Calculated properties

Q: What does r²SCAN+rVV10 give for a rearranged form of bare monoclinic HfO2(001), after adsorbing 17.1 HF per nm² (1.05 nm² cell) (remark: a rebuilt layer, which a real surface needn't reach; from a provisional projection)?
A: The bond-averaged ICOHP before surface treatment for the retained back bonds to oxygen of a raised surface hafnium atom binding 6 added F is -7.79 eV and the post-modification average ICOHP of the intact back-bonds to O from a raised surface Hf coordinated to 6 added F is -4.14 eV.

Task: estimate the r²SCAN+rVV10 result for an otherwise bare amorphous InGaZnO4 slab carrying 7.7 adsorbed HF per nm² (1.16 nm² surface cell) (remark: a rebuilt layer, which a real surface needn't reach; from a provisional projection; one patch of a glass that a learned potential made).
Answer: mean ICOHP in the starting surface of the indium–oxygen back bonds that remain intact, surface In subsequently bonded to 1 added F -3.83 eV and avg. ICOHP (In–O back bonds, intact), after modification, surface In bound to 1 added F -3.49 eV